Relaxed structures from a DFT study of Br on P's site in Ga3AlP4 (P-43m)

They can include metastable forms and reference structures, such as a clean host or a free molecule. Learned potentials proposed many of the starting structures, and made any amorphous part.

A periodic cell (Al6BrGa18P23, charge +2), relaxed in r2SCAN with forces of up to 0.10 eV/Å left:
48
Lattice="-5.4595 -5.4595 5.4595 -5.4595 5.4595 5.4595 -5.4595 0 -10.9189" pbc="T T T"
P -6.853 1.339 -6.809
Ga -7.98 -2.519 -5.682
Al -5.43 0.027 -5.447
Ga -8.213 2.723 -5.447
Br -9.578 -4.103 -4.121
P -6.797 -1.344 -4.079
P -9.552 1.358 -4.099
Ga -10.896 2.726 -2.76
Ga -8.186 0.022 -2.737
Ga -2.734 -0.02 -2.741
Ga -5.436 2.704 -2.716
Ga -11.14 -2.513 -2.523
P -4.092 -1.364 -1.365
P -12.257 1.342 -1.398
P -6.824 1.361 -1.369
P -6.794 -4.073 -1.349
P -9.526 -1.343 -1.345
P -9.571 4.065 -1.339
Ga -8.185 -2.739 0.019
Al -10.895 0.027 0.024
Al -5.467 -0.011 -0.01
Ga -8.17 2.704 0.022
P -12.25 -1.398 1.337
P -4.111 1.368 1.345
P -9.536 -4.092 1.37
P -6.826 -1.366 1.36
P -1.383 -1.38 1.378
P -9.537 1.361 1.381
P -6.82 4.094 1.362
Ga -5.469 -2.739 2.7
Ga -8.182 -0.015 2.735
Ga -2.756 0.023 2.689
Ga -10.883 2.725 2.723
Ga -5.473 2.712 2.713
Ga -13.43 -0.219 2.937
P -6.846 -4.074 4.072
P -9.555 -1.366 4.091
P -4.124 -1.343 4.06
P -6.825 1.361 4.089
P -4.083 4.079 4.074
Al -5.612 5.32 5.306
Ga -8.197 2.716 5.44
Ga -8.218 -2.739 5.452
Al -10.9 -0.012 5.473
Al -5.461 0.02 5.455
P -6.859 -1.339 6.795
P -9.558 1.377 6.816
Ga -8.225 0.023 8.171

A periodic cell (Al6BrGa18P23), relaxed in r2SCAN with forces of up to 0.13 eV/Å left:
48
Lattice="-5.4595 -5.4595 5.4595 -5.4595 5.4595 5.4595 -5.4595 0 -10.9189" pbc="T T T"
P -6.868 1.304 -6.791
Ga -7.904 -2.419 -5.753
Al -5.453 0.002 -5.455
Ga -8.223 2.695 -5.444
Br -9.574 -4.153 -4.123
P -6.787 -1.339 -4.054
P -9.574 1.33 -4.074
Ga -8.179 0.015 -2.723
Ga -2.736 -0.007 -2.738
Ga -10.92 2.727 -2.745
Ga -11.505 -2.12 -2.123
P -4.099 -1.361 -1.364
P -12.269 1.345 -1.403
P -6.813 1.38 -1.364
P -9.46 -1.341 -1.335
P -9.578 4.06 -1.339
Ga -8.17 -2.74 0.024
Al -10.914 -0.031 -0.03
Al -5.463 0.01 -0.003
Ga -8.182 2.704 0.02
P -12.265 -1.408 1.334
P -4.103 1.379 1.35
P -9.54 -4.093 1.363
P -6.824 -1.354 1.366
P -9.572 1.359 1.367
P -6.826 4.098 1.358
Ga -10.895 -2.738 2.735
Ga -5.48 -2.732 2.71
Ga -8.193 0.016 2.724
Ga -2.747 -0.001 2.705
Ga -10.895 2.715 2.736
Ga -5.474 2.728 2.718
Ga -13.442 -0.241 2.925
P -6.836 -4.092 4.081
P -9.552 -1.354 4.082
P -4.15 -1.33 4.064
P -12.263 1.37 4.11
P -6.828 1.372 4.085
P -4.085 4.077 4.08
Ga -8.209 -2.736 5.438
Ga -8.197 2.723 5.443
Al -5.542 5.358 5.366
Al -10.904 0 5.47
Al -5.479 0.01 5.472
P -6.871 -1.337 6.77
P -9.577 1.398 6.817
P -6.838 4.083 6.825
Ga -8.222 0.003 8.155

A periodic cell (Al6BrGa18P23, charge +1, atomic moments summing to 0.3 μB), relaxed in r2SCAN:
48
Lattice="-5.4595 -5.4595 5.4595 -5.4595 5.4595 5.4595 -5.4595 0 -10.9189" pbc="T T T"
P -6.855 1.337 -6.818
Ga -7.939 -2.47 -5.73
Al -5.439 0.013 -5.464
Ga -8.21 2.719 -5.458
Br -9.575 -4.136 -4.128
P -6.79 -1.344 -4.084
P -9.552 1.337 -4.108
Ga -2.735 -0.016 -2.75
Ga -10.902 2.721 -2.768
Ga -8.184 0.005 -2.743
Ga -5.437 2.704 -2.73
Ga -11.172 -2.475 -2.502
P -4.096 -1.367 -1.376
P -12.258 1.339 -1.412
P -6.824 1.362 -1.379
P -9.528 -1.344 -1.349
P -9.576 4.055 -1.346
Ga -8.187 -2.744 0.007
Al -10.905 0.015 0.007
Al -5.466 -0.004 -0.021
Ga -8.174 2.702 0.011
P -12.251 -1.403 1.327
P -6.827 -1.368 1.345
P -4.108 1.371 1.33
P -9.539 -4.097 1.356
P -9.544 1.358 1.372
P -6.822 4.09 1.352
Ga -5.474 -2.74 2.694
Ga -8.182 -0.009 2.722
Ga -2.75 0.013 2.679
Ga -10.891 2.717 2.719
Ga -5.471 2.712 2.703
Ga -13.425 -0.251 2.938
P -4.126 -1.337 4.044
P -6.838 -4.086 4.068
P -9.552 -1.367 4.077
P -12.26 1.376 4.101
P -6.825 1.362 4.079
P -4.086 4.076 4.068
Al -5.584 5.33 5.326
Ga -8.213 -2.744 5.434
Al -5.462 0.01 5.448
Ga -8.199 2.714 5.431
Al -10.904 -0.013 5.46
P -6.868 -1.336 6.785
P -9.567 1.38 6.807
P -6.841 4.074 6.822
Ga -8.228 0.016 8.163

A periodic cell (Al6BrGa18P23), relaxed in r2SCAN with forces of up to 0.13 eV/Å left:
48
Lattice="-5.4595 -5.4595 5.4595 -5.4595 5.4595 5.4595 -5.4595 0 -10.9189" pbc="T T T"
P -6.874 1.313 -6.776
Ga -7.755 -2.252 -5.887
Al -5.469 -0.007 -5.432
Ga -8.221 2.708 -5.435
Br -9.587 -4.192 -4.086
P -9.571 1.338 -4.074
P -6.794 -1.328 -4.01
Ga -8.199 0.021 -2.708
Ga -2.757 0.002 -2.72
Ga -10.92 2.72 -2.732
Ga -5.454 2.718 -2.704
Ga -11.464 -2.171 -2.176
P -12.269 1.332 -1.395
P -6.817 -4.091 -1.333
P -4.112 -1.353 -1.339
P -9.488 -1.331 -1.313
P -6.833 1.381 -1.344
P -9.585 4.062 -1.323
Ga -8.182 -2.737 0.037
Al -10.926 -0.014 0.007
Al -5.48 0.015 0.016
Ga -8.188 2.717 0.038
P -9.555 -4.083 1.375
P -12.277 -1.402 1.362
P -6.84 -1.352 1.383
P -1.396 -1.38 1.39
P -9.578 1.372 1.387
P -4.124 1.393 1.361
P -6.842 4.11 1.38
Ga -5.495 -2.729 2.728
Ga -8.207 0.018 2.742
Ga -2.77 0.011 2.716
Ga -5.494 2.735 2.735
Ga -10.904 2.718 2.764
Ga -13.501 -0.197 2.904
P -6.85 -4.09 4.101
P -9.565 -1.354 4.097
P -4.173 -1.32 4.071
P -6.843 1.375 4.104
P -4.104 4.079 4.098
Al -5.568 5.348 5.385
Ga -8.225 -2.734 5.453
Al -10.919 -0.001 5.484
Al -5.483 0.017 5.482
Ga -8.212 2.729 5.461
P -6.891 -1.325 6.781
P -9.592 1.397 6.834
Ga -8.241 0.007 8.178

A periodic cell (Al6BrGa18P23), relaxed in r2SCAN:
48
Lattice="-5.4595 -5.4595 5.4595 -5.4595 5.4595 5.4595 -5.4595 0 -10.9189" pbc="T T T"
P -6.863 1.316 -6.809
Ga -7.756 -2.293 -5.897
Al -5.463 -0.023 -5.464
Ga -8.21 2.711 -5.465
Br -9.579 -4.163 -4.136
P -9.545 1.318 -4.108
P -4.085 1.354 -4.111
P -6.783 -1.35 -4.043
Ga -10.904 2.706 -2.768
Ga -8.181 -0.003 -2.736
Ga -2.736 -0.011 -2.747
Ga -5.438 2.702 -2.735
Ga -11.293 -2.354 -2.374
P -4.096 -1.368 -1.37
P -12.248 1.316 -1.424
P -6.822 1.368 -1.372
P -9.504 -1.346 -1.343
P -9.583 4.045 -1.347
Ga -8.183 -2.754 0.01
Al -10.911 -0.011 -0.007
Al -5.466 0.003 -0.017
Ga -8.177 2.704 0.011
P -12.26 -1.41 1.327
P -6.828 -1.371 1.345
P -4.108 1.38 1.328
P -9.557 1.358 1.369
P -6.825 4.093 1.352
Ga -5.477 -2.742 2.696
Ga -8.185 -0.002 2.715
Ga -2.755 -0.004 2.683
Ga -10.893 2.703 2.74
Ga -5.477 2.714 2.706
Ga -13.451 -0.252 2.92
P -4.147 -1.335 4.041
P -6.832 -4.1 4.071
P -9.55 -1.368 4.069
P -12.267 1.356 4.104
P -6.829 1.361 4.08
P -4.091 4.072 4.069
Ga -8.211 -2.751 5.421
Al -5.46 0.002 5.449
Ga -8.197 2.716 5.435
Al -5.552 5.343 5.362
Al -10.902 -0.013 5.46
P -6.873 -1.34 6.764
P -9.569 1.38 6.809
P -6.836 4.069 6.824
Ga -8.221 -0.006 8.159

A periodic cell (Al12BrGa36P47, charge +2), relaxed in r2SCAN:
96
Lattice="5.4595 10.9189 5.4595 5.4595 5.4595 -10.9189 -5.4595 10.9189 -5.4595" pbc="T T T"
P 1.339 14.988 -12.255
Ga 2.748 13.631 -10.89
Al 0.01 16.392 -10.886
Ga 2.722 19.101 -10.879
P 4.06 9.592 -9.584
P 1.354 12.284 -9.563
P -1.37 15.021 -9.56
P 4.098 15.022 -9.551
P 4.092 20.479 -9.552
P 1.363 17.747 -9.535
Ga -0.01 8.199 -8.189
Ga 2.708 10.954 -8.172
Ga 0.024 13.673 -8.212
Ga 5.456 13.658 -8.18
Ga 2.738 16.381 -8.18
Ga 5.455 19.109 -8.187
Ga 2.728 21.842 -8.186
Ga 5.461 24.542 -8.201
Ga 5.226 8.421 -7.967
P -1.336 12.264 -6.856
P 4.065 6.805 -6.796
P 1.359 9.561 -6.831
P 6.852 9.582 -6.802
P 4.101 12.288 -6.82
P 1.367 15.02 -6.825
P 6.823 15.025 -6.827
P 4.097 17.749 -6.824
P 1.366 20.477 -6.829
P 6.818 20.484 -6.829
P 4.092 23.212 -6.824
Ga -2.508 13.879 -5.692
Ga 2.731 2.741 -5.468
Ga 8.171 13.644 -5.469
Ga 2.739 13.659 -5.465
Al 0.028 16.404 -5.465
Al 5.446 16.375 -5.464
Ga 2.731 19.114 -5.468
Ga 8.152 19.106 -5.46
Al 5.448 21.838 -5.466
Ga 2.708 8.214 -5.436
Al 0.033 10.933 -5.45
Al 5.455 10.944 -5.433
P 1.357 6.825 -4.106
P -1.335 9.528 -4.12
P 4.096 9.56 -4.093
Br -4.119 12.256 -4.119
P 1.385 12.288 -4.099
P 6.827 12.296 -4.086
P -1.341 15.042 -4.068
P 4.09 15.018 -4.095
P 9.535 15.01 -4.074
P 1.376 17.756 -4.093
P 6.802 17.751 -4.102
P 4.091 20.478 -4.098
Ga 2.748 5.496 -2.752
Ga 2.718 21.852 -2.769
Ga -2.729 5.457 -2.728
Ga 0.03 8.171 -2.71
Ga 5.455 8.199 -2.721
Ga 2.74 10.921 -2.723
Ga 0.041 13.642 -2.739
Ga 5.452 13.655 -2.729
Ga 2.734 16.382 -2.731
Ga 8.151 16.393 -2.74
Ga -0.009 19.102 -2.747
Ga -2.501 10.691 -2.501
P 1.338 4.132 -1.401
P -1.365 6.827 -1.365
P 4.101 6.828 -1.359
P 1.37 9.563 -1.363
P 4.096 12.289 -1.364
P 1.368 15.019 -1.368
P 6.821 15.018 -1.369
P -1.36 17.75 -1.36
P 4.094 17.752 -1.366
P 1.385 20.47 -1.385
P -1.336 12.314 -1.338
Al 0.013 5.497 0.012
Ga 2.74 8.198 -0.004
Al 0.029 10.914 0.028
Al 5.456 10.915 -0.013
Ga 2.733 13.649 -0.004
Al -0.005 16.368 -0.005
Al 5.453 16.378 -0.011
Ga 2.718 19.084 0.002
P 6.817 12.292 1.342
P 1.366 6.852 1.364
P 4.093 9.565 1.363
P 1.37 12.3 1.369
P 4.091 15.024 1.359
P 1.361 17.733 1.359
Ga 2.723 5.503 2.722
Ga 2.72 10.917 2.719
Ga 5.46 13.647 2.693
P 4.082 12.318 4.081
Al 5.313 10.782 5.314

A periodic cell (Al12BrGa36P47, charge +1, atomic moments summing to 0.3 μB), relaxed in r2SCAN:
96
Lattice="5.4595 10.9189 5.4595 5.4595 5.4595 -10.9189 -5.4595 10.9189 -5.4595" pbc="T T T"
Br 1.334 17.687 -15.042
P 1.338 14.984 -12.256
Ga 2.744 13.628 -10.899
Al 0 16.384 -10.895
Ga 2.721 19.102 -10.892
P 4.059 9.589 -9.579
P 1.353 12.289 -9.564
P -1.373 15.02 -9.554
P 4.094 15.02 -9.557
P 4.088 20.476 -9.553
P 1.358 17.745 -9.543
Ga -0.007 8.198 -8.188
Ga 2.71 10.947 -8.181
Ga 0.014 13.663 -8.207
Ga 5.452 13.652 -8.185
Ga 2.734 16.376 -8.183
Ga 5.455 19.107 -8.188
Ga 2.724 21.841 -8.187
Ga 5.456 24.545 -8.197
Ga 5.203 8.43 -7.941
P -1.332 12.264 -6.86
P 4.059 6.805 -6.791
P 1.365 9.561 -6.834
P 6.846 9.582 -6.802
P 4.095 12.286 -6.823
P 1.361 15.019 -6.829
P 6.82 15.02 -6.83
P 4.095 17.745 -6.825
P 1.364 20.474 -6.831
P 6.818 20.48 -6.828
P 4.091 23.207 -6.824
Ga -2.477 13.895 -5.721
Ga 2.732 2.738 -5.465
Al 0.024 10.924 -5.46
Ga 8.17 13.64 -5.467
Ga 2.734 13.658 -5.47
Al 0.012 16.39 -5.471
Al 5.449 16.373 -5.463
Ga 2.732 19.113 -5.466
Ga 8.163 19.104 -5.46
Al 5.454 21.84 -5.464
Ga 2.711 8.205 -5.447
Al 5.449 10.929 -5.448
P 1.357 6.828 -4.108
P -1.336 9.524 -4.121
P 4.09 9.559 -4.099
P 1.377 12.285 -4.102
P 6.815 12.289 -4.091
P -1.341 15.042 -4.073
P 4.089 15.015 -4.096
P 9.532 15.003 -4.081
P 1.37 17.749 -4.104
P 6.809 17.746 -4.1
P 4.096 20.477 -4.103
Ga 2.726 21.843 -2.757
Ga -2.727 5.456 -2.727
Ga 2.737 5.487 -2.749
Ga 0.022 8.167 -2.716
Ga 5.45 8.198 -2.726
Ga 2.735 10.916 -2.725
Ga 0.028 13.642 -2.739
Ga 5.452 13.653 -2.727
Ga 2.731 16.382 -2.736
Ga 8.162 16.383 -2.733
Ga -0.007 19.1 -2.748
Ga -2.499 10.675 -2.499
P 1.34 4.131 -1.402
P -1.364 6.829 -1.365
P 4.097 6.826 -1.365
P 1.363 9.56 -1.366
P 4.094 12.285 -1.365
P 1.366 15.017 -1.371
P 6.817 15.016 -1.365
P 4.095 17.747 -1.368
P -1.362 17.751 -1.362
P 1.379 20.463 -1.387
P -1.344 12.31 -1.346
Al 0.006 5.482 0.006
Ga 2.735 8.193 -0.008
Al 0.016 10.912 0.015
Al 5.456 10.913 -0.011
Ga 2.731 13.647 -0.004
Al -0.008 16.367 -0.008
Al 5.456 16.379 -0.006
Ga 2.721 19.086 -0.004
P 6.819 12.286 1.349
P 1.364 6.841 1.362
P 4.09 9.56 1.36
P 1.365 12.293 1.365
P 4.091 15.02 1.358
P 1.359 17.732 1.358
Ga 2.727 5.486 2.727
Ga 2.721 10.915 2.721
Ga 5.458 13.645 2.704
P 4.086 12.304 4.086
Al 5.335 10.786 5.336

A periodic cell (Al12BrGa36P47), relaxed in r2SCAN:
96
Lattice="5.4595 10.9189 5.4595 5.4595 5.4595 -10.9189 -5.4595 10.9189 -5.4595" pbc="T T T"
Br 1.323 17.703 -15.035
Ga 2.733 10.906 -13.635
P 4.095 12.278 -12.274
P 1.342 14.98 -12.263
Al 5.46 10.915 -10.911
Ga 2.734 13.616 -10.895
Al -0.011 16.377 -10.908
Ga 2.745 19.103 -10.905
P 4.079 9.567 -9.606
P 1.337 12.287 -9.557
P -1.373 15.012 -9.552
P 4.095 15.005 -9.558
P 1.365 17.74 -9.559
P 6.822 17.737 -9.552
P 4.099 20.47 -9.542
Ga 0.001 8.185 -8.186
Ga 2.731 10.918 -8.206
Ga 5.458 13.64 -8.185
Ga 0.005 13.657 -8.205
Ga 2.732 16.372 -8.195
Ga 5.459 19.103 -8.184
Ga 2.71 21.845 -8.21
Ga 5.456 24.541 -8.203
Ga 4.82 8.851 -7.5
P 4.066 6.75 -6.809
P 1.374 9.542 -6.836
P 6.953 9.564 -6.839
P -1.331 12.247 -6.849
P 4.096 12.284 -6.835
P 1.372 15.008 -6.836
P 6.825 15.009 -6.829
P 4.098 17.732 -6.827
P 1.37 20.47 -6.833
P 6.817 20.467 -6.822
P 4.086 23.197 -6.833
Ga -2.52 13.837 -5.68
Ga 2.735 8.163 -5.458
Al 5.443 10.834 -5.533
Al 0.036 10.901 -5.467
Ga 2.75 13.647 -5.476
Ga 8.167 13.619 -5.465
Al 0.018 16.378 -5.486
Al 5.458 16.366 -5.46
Ga 2.733 19.103 -5.471
Ga 8.18 19.103 -5.453
Al 5.453 21.838 -5.467
P 1.339 6.813 -4.089
P -1.334 9.516 -4.123
P 4.09 9.536 -4.09
P 1.395 12.262 -4.107
P 6.778 12.259 -4.125
P -1.325 15.02 -4.095
P 4.093 15.009 -4.096
P 9.535 14.99 -4.094
P 1.367 17.74 -4.106
P 6.819 17.731 -4.098
P 4.099 20.463 -4.106
Ga 0.038 13.62 -2.753
Ga 2.736 21.835 -2.758
Ga 2.732 5.47 -2.746
Ga 0.009 8.155 -2.71
Ga 5.455 8.188 -2.73
Ga 2.751 10.889 -2.719
Ga 5.455 13.632 -2.737
Ga -2.679 16.393 -2.737
Ga 2.732 16.371 -2.737
Ga 8.173 16.357 -2.722
Ga 0.007 19.106 -2.743
Ga -2.517 10.687 -2.524
P 1.345 4.106 -1.395
P 4.097 6.819 -1.37
P 1.364 9.541 -1.368
P -1.332 12.287 -1.352
P 4.094 12.277 -1.363
P 1.364 15.004 -1.375
P 6.801 14.999 -1.37
P 4.096 17.731 -1.366
P -1.338 17.76 -1.365
P 1.391 20.464 -1.385
Ga 2.732 8.178 -0.003
Al 0.019 10.89 0.011
Al 5.46 10.907 -0.013
Ga 2.727 13.635 -0.004
Ga 8.189 13.654 -0.01
Al -0.007 16.359 -0.008
Al 5.452 16.361 0.004
Ga 2.726 19.076 -0.004
P 6.823 12.278 1.35
P 1.375 6.816 1.365
P 4.098 9.551 1.356
P 4.083 15.003 1.364
P 1.364 17.722 1.359
Ga 2.727 10.902 2.723
Ga 5.455 13.631 2.711
P 4.086 12.285 4.088
Al 5.363 10.8 5.357

A periodic cell (Al6BrGa18P23), relaxed in r2SCAN with forces of up to 0.11 eV/Å left:
48
Lattice="-5.4595 -5.4595 5.4595 -5.4595 5.4595 5.4595 -5.4595 0 -10.9189" pbc="T T T"
P -6.853 1.321 -6.811
Ga -7.75 -2.297 -5.895
Al -5.462 -0.028 -5.46
Ga -8.201 2.711 -5.463
Br -9.572 -4.158 -4.129
P -9.533 1.309 -4.112
P -4.083 1.349 -4.109
P -12.288 4.066 -4.088
P -6.778 -1.357 -4.038
Ga -10.891 2.698 -2.77
Ga -8.179 -0.014 -2.73
Ga -2.734 -0.015 -2.746
Ga -5.435 2.694 -2.73
Ga -11.214 -2.434 -2.45
P -4.088 -1.375 -1.365
P -12.238 1.312 -1.42
P -6.82 1.36 -1.368
P -9.513 -1.357 -1.34
P -9.582 4.037 -1.339
Ga -8.18 -2.759 0.014
Al -10.907 -0.012 0.001
Al -5.46 -0.002 -0.014
Ga -8.17 2.698 0.017
P -12.255 -1.411 1.332
P -6.822 -1.376 1.347
P -4.105 1.378 1.331
P -9.548 1.349 1.375
P -6.82 4.086 1.359
Ga -5.471 -2.748 2.7
Ga -8.179 -0.01 2.723
Ga -2.75 -0.002 2.685
Ga -10.884 2.697 2.744
Ga -5.469 2.711 2.712
Ga -13.429 -0.274 2.949
P -4.138 -1.337 4.04
P -6.831 -4.103 4.072
P -9.549 -1.374 4.074
P -12.259 1.355 4.111
P -6.823 1.358 4.084
P -4.085 4.073 4.077
Ga -8.206 -2.755 5.426
Al -5.454 -0.004 5.45
Ga -8.19 2.711 5.442
Al -5.555 5.339 5.361
Al -10.898 -0.02 5.467
P -6.865 -1.347 6.776
P -9.561 1.371 6.815
Ga -8.212 -0.008 8.166

A periodic cell (Al6BrGa18P23, charge +2), relaxed in HSE06:
48
Lattice="-5.4595 -5.4595 5.4595 -5.4595 5.4595 5.4595 -5.4595 0 -10.9189" pbc="T T T"
P -6.852 1.331 -6.807
Ga -7.978 -2.517 -5.686
Al -5.435 0.023 -5.438
Ga -8.215 2.719 -5.446
Br -9.571 -4.104 -4.119
P -6.802 -1.351 -4.07
P -9.556 1.354 -4.1
P -4.083 1.359 -4.081
Ga -10.901 2.719 -2.76
Ga -8.187 0.025 -2.735
Ga -2.728 -0.017 -2.736
Ga -5.436 2.71 -2.717
Ga -11.144 -2.517 -2.526
P -6.805 -4.064 -1.35
P -4.093 -1.363 -1.369
P -12.256 1.331 -1.392
P -6.819 1.361 -1.371
P -9.524 -1.352 -1.35
P -9.582 4.067 -1.34
Ga -8.191 -2.739 0.032
Al -10.882 0.026 0.024
Al -5.465 -0.011 -0.014
Ga -8.167 2.71 0.014
P -12.248 -1.393 1.328
P -4.12 1.367 1.348
P -6.823 -1.36 1.357
P -1.382 -1.378 1.379
P -9.525 1.361 1.377
P -6.82 4.096 1.36
Ga -5.467 -2.737 2.695
Ga -8.179 -0.016 2.738
Ga -2.761 0.023 2.688
Ga -10.878 2.718 2.722
Ga -5.473 2.721 2.717
Ga -13.429 -0.224 2.94
P -6.836 -4.071 4.079
P -9.557 -1.361 4.094
P -4.13 -1.342 4.063
P -6.823 1.364 4.089
Al -5.6 5.326 5.317
Ga -8.196 2.72 5.437
Ga -8.225 -2.743 5.451
Al -10.91 -0.009 5.466
Al -5.465 0.023 5.455
P -6.858 -1.342 6.787
P -9.563 1.376 6.804
Ga -8.225 0.026 8.16
P -9.535 -1.375 9.536

A periodic cell (Al6BrGa18P23, charge +1, net moment 1 μB), relaxed in HSE06:
48
Lattice="-5.4595 -5.4595 5.4595 -5.4595 5.4595 5.4595 -5.4595 0 -10.9189" pbc="T T T"
P -6.85 1.331 -6.817
Ga -7.936 -2.463 -5.737
Al -5.448 0.004 -5.455
Ga -8.211 2.719 -5.465
Br -9.574 -4.125 -4.126
P -6.795 -1.354 -4.071
P -9.552 1.344 -4.109
P -4.086 1.355 -4.102
Ga -10.908 2.719 -2.768
Ga -8.186 0.01 -2.743
Ga -2.726 -0.008 -2.749
Ga -5.435 2.707 -2.731
Ga -11.177 -2.469 -2.498
P -6.812 -4.079 -1.368
P -4.091 -1.361 -1.38
P -12.256 1.333 -1.405
P -6.821 1.363 -1.379
P -9.514 -1.354 -1.349
P -9.586 4.056 -1.346
Ga -8.183 -2.746 0.021
Al -10.898 0.006 0.001
Al -5.464 -0.004 -0.025
Ga -8.173 2.707 0.007
P -12.25 -1.404 1.32
P -6.823 -1.356 1.349
P -4.117 1.365 1.337
P -6.82 4.096 1.349
P -9.542 1.355 1.361
Ga -5.473 -2.746 2.685
Ga -8.186 -0.005 2.724
Ga -2.755 0.011 2.685
Ga -10.881 2.712 2.72
Ga -5.474 2.716 2.706
Ga -13.431 -0.255 2.932
P -4.139 -1.341 4.045
P -6.828 -4.085 4.079
P -9.556 -1.361 4.082
P -6.823 1.359 4.082
Al -5.572 5.334 5.337
Ga -8.223 -2.75 5.436
Ga -8.197 2.716 5.429
Al -10.913 -0.004 5.454
Al -5.459 0.014 5.45
P -6.864 -1.343 6.771
P -9.563 1.371 6.8
P -6.843 4.079 6.823
Ga -8.22 0.012 8.158
P -9.544 -1.379 9.526

A periodic cell (Al6BrGa18P23), relaxed in HSE06 with forces of up to 0.11 eV/Å left:
48
Lattice="-5.4595 -5.4595 5.4595 -5.4595 5.4595 5.4595 -5.4595 0 -10.9189" pbc="T T T"
P -6.856 1.296 -6.796
Ga -7.904 -2.417 -5.752
Ga -8.215 2.692 -5.454
Al -5.46 -0.007 -5.446
Br -9.574 -4.131 -4.114
P -9.574 1.343 -4.073
P -6.791 -1.349 -4.039
Ga -8.181 0.021 -2.723
Ga -2.725 0.005 -2.738
Ga -10.929 2.732 -2.747
Ga -11.51 -2.112 -2.115
P -4.095 -1.348 -1.369
P -12.268 1.34 -1.4
P -6.812 1.383 -1.364
P -9.449 -1.352 -1.338
P -9.586 4.061 -1.339
Ga -8.167 -2.746 0.03
Al -10.909 -0.04 -0.039
Al -5.468 0.007 -0.006
Ga -8.183 2.71 0.021
P -12.262 -1.41 1.327
P -9.548 -4.098 1.364
P -1.382 -1.37 1.358
P -6.829 -1.347 1.37
P -9.572 1.355 1.357
P -4.11 1.364 1.353
P -6.822 4.106 1.355
Ga -10.894 -2.734 2.736
Ga -5.484 -2.735 2.705
Ga -8.199 0.021 2.727
Ga -2.753 -0.009 2.713
Ga -10.882 2.711 2.738
Ga -5.474 2.726 2.715
Ga -13.458 -0.24 2.909
P -6.823 -4.092 4.099
P -9.551 -1.352 4.089
P -4.164 -1.338 4.071
P -12.273 1.369 4.096
P -6.827 1.371 4.089
P -4.082 4.074 4.074
Ga -8.216 -2.743 5.447
Ga -8.203 2.726 5.439
Al -5.524 5.359 5.375
Al -10.907 0.009 5.464
Al -5.476 0.017 5.477
P -6.862 -1.345 6.761
P -9.575 1.394 6.816
Ga -8.213 -0.003 8.151

A periodic cell (Al6BrGa18P23, charge +2), relaxed in DD-RSH-CAM:
48
Lattice="-5.4595 -5.4595 5.4595 -5.4595 5.4595 5.4595 -5.4595 0 -10.9189" pbc="T T T"
P -6.846 1.324 -6.808
Ga -7.984 -2.525 -5.678
Al -5.435 0.023 -5.435
Ga -8.212 2.716 -5.449
Br -9.571 -4.105 -4.118
P -6.799 -1.349 -4.071
P -9.558 1.351 -4.103
P -4.086 1.357 -4.082
Ga -10.904 2.716 -2.758
Ga -8.187 0.025 -2.735
Ga -2.726 -0.016 -2.734
Ga -5.439 2.714 -2.719
Ga -11.136 -2.523 -2.531
P -14.995 -1.37 -1.379
P -4.095 -1.36 -1.365
P -12.258 1.324 -1.386
P -6.817 1.36 -1.368
P -6.803 -4.063 -1.349
P -9.524 -1.349 -1.348
P -9.589 4.074 -1.342
Ga -8.192 -2.74 0.033
Al -10.88 0.026 0.023
Al -5.466 -0.01 -0.015
Ga -8.169 2.714 0.011
P -12.249 -1.387 1.322
P -4.125 1.365 1.346
P -6.82 -1.357 1.354
P -1.378 -1.373 1.38
P -9.526 1.359 1.373
P -6.818 4.1 1.357
Ga -5.467 -2.739 2.694
Ga -8.178 -0.016 2.739
Ga -2.765 0.02 2.689
Ga -10.876 2.719 2.721
Ga -5.472 2.723 2.718
Ga -13.434 -0.217 2.934
P -6.831 -4.073 4.084
P -9.561 -1.357 4.096
P -4.135 -1.344 4.07
P -6.82 1.361 4.092
Al -5.595 5.33 5.323
Ga -8.194 2.722 5.438
Ga -8.227 -2.744 5.451
Al -10.912 -0.007 5.465
Al -5.464 0.023 5.455
P -6.852 -1.345 6.782
P -9.565 1.373 6.799
Ga -8.223 0.022 8.156

A periodic cell (Al6BrGa18P23, charge +1, net moment 1 μB), relaxed in DD-RSH-CAM:
48
Lattice="-5.4595 -5.4595 5.4595 -5.4595 5.4595 5.4595 -5.4595 0 -10.9189" pbc="T T T"
P -6.844 1.323 -6.819
Ga -7.94 -2.469 -5.731
Al -5.449 0.002 -5.452
Ga -8.208 2.716 -5.47
Br -9.573 -4.119 -4.126
P -6.792 -1.353 -4.069
P -9.554 1.344 -4.112
P -4.09 1.352 -4.103
Ga -10.912 2.717 -2.766
Ga -8.187 0.011 -2.744
Ga -2.725 -0.007 -2.747
Ga -5.438 2.711 -2.732
Ga -11.17 -2.474 -2.502
P -6.811 -4.078 -1.366
P -4.092 -1.357 -1.376
P -12.258 1.325 -1.4
P -6.82 1.362 -1.378
P -9.512 -1.353 -1.347
P -9.593 4.061 -1.347
Ga -8.182 -2.747 0.024
Al -10.895 0.004 0
Al -5.465 -0.002 -0.026
Ga -8.174 2.711 0.004
P -12.251 -1.399 1.313
P -6.82 -1.352 1.347
P -4.12 1.361 1.337
P -6.817 4.1 1.345
P -9.543 1.353 1.356
Ga -5.474 -2.748 2.684
Ga -8.185 -0.004 2.724
Ga -2.759 0.006 2.688
Ga -10.878 2.712 2.721
Ga -5.474 2.718 2.707
Ga -13.437 -0.248 2.927
P -6.823 -4.087 4.085
P -9.559 -1.356 4.083
P -4.147 -1.344 4.052
P -6.819 1.357 4.085
Al -5.567 5.338 5.343
Ga -8.226 -2.752 5.435
Ga -8.196 2.717 5.429
Al -10.914 -0.002 5.452
Al -5.459 0.016 5.451
P -6.858 -1.345 6.764
P -9.564 1.368 6.796
P -6.84 4.082 6.822
Ga -8.218 0.007 8.154
P -9.546 -1.375 9.53
